Calculations on CO adsorbed on hydroxylated α-Al2O3(0001), with 5.1 terminal OH and 5.1 bridging OH per nm² (coverage 0.73 per nm², intact) with HSE06-D3//r²SCAN+rVV10 (remark: not checked against measurements) yield an adsorption energy, defined as E(adsorbate/surface) − E(surface) − E(free adsorbate) of -0.31 eV.

Calculations on N on O's site near the interface of amorphous Al2O3 on amorphous InGaZnO4 (0.2 Å into the amorphous InGaZnO4 from interface 1) with HISS (remark: one site in one model; a metastable level in HSE06; includes a wider rearrangement of the stack; an unsure charge correction; its depth differs with its charge; the same calculation in HSE06 missed its lab check) yield an E(+7/+6) − EV, with EV of amorphous InGaZnO4 of 1.86 eV.

Calculations on a Ga atom (bonded to 4 O; 3.53 Å from the defect) at an O vacancy holding one H (charge -1; as H on metal; the missing O was bonded to 1 In and 2 Ga; nearest metals Ga at 1.8 Å, Ga at 2.0 Å, In at 2.5 Å, Zn at 3.3 Å and Ga at 3.4 Å) in non-crystalline In–Ga–Zn oxide with [In]:[Ga]:[Zn] = 1:4:1 with HSE06 on r²SCAN geometries (remark: such values missed their lab check; a learned potential made the glass; it may ionize in a larger cell; metals trap two of the electrons, and in HSE06 such forms are almost never as stable as charge +1) yield a C_Q(⁷¹Ga) of -22.4 MHz.

With r²SCAN ΔSCF on r²SCAN+rVV10 geometries, we obtain for a C atom (in CHO2; bonded to H and 2 O) of the adsorbed product of the step OH* + HCOOH → O2CH* + H2O on hydroxylated rutile SnO2(110) with surface densities of 4.7 terminal and 4.7 bridging OH per nm² (coverage 0.78 × 10¹⁴ cm⁻²) (remark: its lab check passed, but had no case like this; the product may have lower forms; less sure, as electrons probably drifted into a level that the hole pulls down) a binding energy Eb of the carbon 1s level with respect to the vacuum level of the surface without adsorbates (calibrated to one measured line) of 294.00 eV.

Calculations on the band of the antisymmetric deformation of GeH3 bonded to Ge (2 modes per cell) at the reacting site after the step Ge2H6(g) → Ge2H5* + H* (at the two atoms of one dimer (bare Si and bare Ge)) on otherwise H-covered Si(001)-2×1 (2.4 nm² cell) with DFT-PBEsol (remark: not checked against measurements; the product may have lower forms) yield an IIR per cell (E ⊥ surface) of 12 km/mol.

With ωB97M-V/C-PCM//B3LYP-D4, we obtain for SiF2(NH2)(N(SiH3)2) + H2O2 → SiF2(NH2)(OOH) + SiH3(NHSiH3) (in water) (in pure water, 1 M undissociated molecules, continuum solvation only) (remark: checked against only a few measurements) a change in Gibbs energy on reaction at 25 °C of -15.1 kJ mol⁻¹.

Calculations on the gas-phase dissociative electron attachment e⁻ + SnCl3(hfac) → SnCl3⁻ + hfac (hfac: hexafluoroacetylacetonato) with ωB97M-V//ωB97X-D3(BJ) (remark: not checked against measurements) yield a thermochemical onset at 0 K of -1.06 eV.

Calculations on a substitutional Mg impurity at the Ga site next to a substitutional Fe impurity at the Ga site in monoclinic Ga2O3 (charge +1, spin 3/2, on the Ga site with 6 O at a mean 2.00 Å and the Ga site with 6 O at a mean 2.00 Å, about C1 symmetry, nucleus: Fe with 6 O at 1.75 to 1.98 Å, part of the defect and with the most spin) with DD-PBE0 on HSE06 geometries (remark: the ground state is unsure) yield a net spin within the atom's Voronoi cell of 2.892 electrons.

Calculations on the surface reaction SiH2I2(ads) → SiHI2(ads) + H(ads) on Co/Si-terminated CoSi(100) initially covered with 8.5 Cl adatoms per nm² (supercell area of 1.17 nm²) with r²SCAN+rVV10//rev-vdW-DF2 (remark: the same calculation in rev-vdW-DF2 missed its lab check on clean surfaces' barriers; the layer rearranges into a higher form than its reference, and a lower one may exist; the slab's lower magnetic state isn't used) yield an energy of the activated complex relative to the reactant in the gas phase of 1.18 eV.

Calculations on reacted C2H4 (inserted into a surface Ge-Si bond) on (OH + H)/Si0.5Ge0.5(100) (Si–OH and Ge–H on each dimer, alternate sides of the row) (coverage 0.82 × 10¹⁴ cm⁻²) with r²SCAN on r²SCAN+rVV10 geometries (remark: one random arrangement of the alloy; other products may be lower) yield an adsorbate-induced VL shift vs. the surface before adsorption of 0.08 eV.

With HSE06 on r²SCAN geometries, we obtain for an In atom (bonded to 5 O; 2.61 Å from the defect) at interstitial H (charge -1; as a hydroxyl; nearest metals Ga at 2.5 Å, Ga at 2.6 Å, In at 2.6 Å, Ga at 2.8 Å and In at 2.8 Å) in amorphous In-Ga oxide (In:Ga = 1:2) (remark: such values missed their lab check, which had only other elements; a learned potential made the glass; metals trap two of the electrons, and in HSE06 such forms are almost never as stable as charge +1; includes a lasting rearrangement of the glass) a ¹¹⁵In quadrupolar coupling constant C_Q of 193 MHz.

With DFT-r2SCAN, we obtain for an O atom (neighbours Zn at 1.92 Å (which has 5 O), In at 2.14 Å (5 O), In at 2.28 Å (6 O), In at 2.44 Å (5 O)) in non-crystalline In–Ga–Zn oxide with [In]:[Ga]:[Zn] = 3:2:1 (pristine, quenched model 4) (remark: not checked against measurements; a learned potential made the glass) an initial-state O 1s core-level binding energy shift relative to the O average in the defect-free film of -0.19 eV.

Calculations on randomly distributed substitutional Pd on Ni sites in nickel silicide (NiSi) [Pnma, #62] (3.1 defects per 100 lattice sites, i.e. 6% of the Ni sublattice, static lattice, directionally averaged) with PBEsol + Kubo-Greenwood (remark: the extrapolation to zero broadening is over 20% unsure; may be somewhat high, as the method gives the perfect crystal a resistivity too) yield a ρ_res of 3.9 μΩ·cm and a ρ_res/c (c = defect concentration) of 1.2 μΩ cm per % of sites.

Calculations on Rh on Hf's site in monoclinic HfO2 [P21/c] (charge +1, spin 1, about C1 symmetry, nucleus: Rh with 6 O at 1.84 to 2.14 Å, part of the defect and with the most spin) with r²SCAN on HSE06 geometries yield a net spin within the atom's Voronoi cell of 1.085 electrons.

Calculations on the intermediate in the aqueous cleavage of the Si-O bond of SiH(CH3)2-OSiH3 (a cluster model of a silylated oxide or low-k film) by acid hydrolysis with H3O⁺ (3 further explicit waters, etchant at 1 mol/L, associative path; at this point: adduct) with ωB97M-V/SMD//B3LYP-D4 yield a WBI(Si–O_leaving) of 0.34, a net atomic charge of the silicon centre from intrinsic atomic orbitals of 1.33 e and an IAO-derived partial atomic charge on the O being displaced of -0.85 e.

Calculations on the cyclo[CH(SiH)CHCHCHCH](a) → cyclo[CH(Si)CHCHCHCH](a) + H(a) step on a Mo5Si3(110) slab with Si termination with harmonic transition-state theory on r²SCAN+rVV10//rev-vdW-DF2 (remark: the same calculation in rev-vdW-DF2 missed its lab check on barriers) yield a log10 of the rate constant of the forward reaction in s⁻¹ at 200 °C of 8.6, a log10 of the rate constant of the forward reaction in s⁻¹ at 300 °C of 9.3, a log10 of the rate constant of the forward reaction in s⁻¹ at 400 °C of 9.8 and a log10 of the reverse rate constant in s⁻¹ at 300 °C, per site at unit coverages of 7.3.